Simulation summary

Formula; Case; Functional; Remark; Core-level O 1s binding-energy shift (relative to its element's mean in the defect-free film) [eV]
low-density amorphous InGaZnO₄ (5.53 g/cm³); "O atom (neighbours Ga at 1.87 Å (which has 4 O), Ga at 2.04 Å (4 O), In at 2.16 Å (4 O); 1.81 Å from the defect) at an O vacancy (charge +2; the missing O was bonded to 3 In and 1 Ga; nearest metals Ga at 2.1 Å, In at 2.3 Å, In at 2.6 Å, In at 2.6 Å and Ga at 3.3 Å)"; LAK ΔSCF on r2SCAN geometries; "not checked against measurements; a learned potential made the glass; includes a lasting rearrangement of the glass; without the cell's charged background, about 0.2 eV higher per unit of positive charge"; 0.86